First-principles data

Q: What does r2SCAN+rVV10 give for SiH2(NHtBu)2 adsorbed on fluorinated monoclinic HfO2(-111), with 18.3 F per nm² (non-dissociative adsorption, θ = 0.76 nm⁻²) (remark: the surface is metastable, as it has a lower form; a bond of the surface opens)?
A: The Bader charge on the adsorbate (net, positive for electron loss) is 0.19 e and the E_vac(after adsorption) − E_vac(before adsorption) is -0.70 eV.

Task: estimate the rev-vdW-DF2 result for the reaction Ir(acac)(CO)2* + H* → Ir(CO)2* + Hacac* on Si-terminated IrSi(011) (axes b < a < c) (Hacac: acetylacetone (enol), acac: acetylacetonate) (remark: this method missed its lab check; only an estimate, as no saddle converged).
Answer: activation energy relative to the separately adsorbed reactants 1.30 eV

Q: What does hybrid DFT (HSE06) give for H on O's site in a stack of amorphous Al₂O₃ between W(110) electrodes with 6.2 more O per nm² (1.5 Å from the outermost electrode layer at interface 1, site with 1 Al + 3 W nearest neighbours, areal density 8.8×10¹³ cm⁻²) (remark: one site in one model; the defect moves or rebonds away from this site; not checked against measurements)?
A: The defect formation energy at the electrode Fermi level, referenced to H₂ and O₂ molecules is 3.72 eV.

Q: What does LC-ωPBE-D3(BJ)/SMD//B3LYP-D4 give for Si-Cl hydrolysis (aq., HF-assisted, SiH₂(SiH₃)-Cl cluster for post-halogen-etch Si) (associative pathway, 3 additional explicit waters, etchant concentration 1 mol/L) (remark: this method missed its lab check)?
A: The Gibbs free energy of the reactant complex relative to the separated reactants at 25 °C is 29.4 kJ mol⁻¹, the G_rel of the intermediate (adduct, 25 °C, separated reactants as reference) is 24.1 kJ mol⁻¹, the free energy of the second transition state (Si–Cl bond breaking and hydrogen transfer) with respect to the isolated reactants at 25 °C is 31.4 kJ mol⁻¹ and the free energy of the product complex with respect to the isolated reactants at 25 °C is 15.0 kJ mol⁻¹.